Ga₂Y₆CN (P4/mmm) | HSE (remark: doubtful: it includes the strain energy of another functional's geometry) | formation energy -0.89 eV per atom